DFT results

Task: estimate the HSEsol result for CoNiPtSi3 (Pm) (remark: doubtful: it includes the strain energy of another functional's geometry).
Answer: energy of mixing from CoNi2Si3 and CoPt2Si3 in the P21/m structure 7.717 meV/atom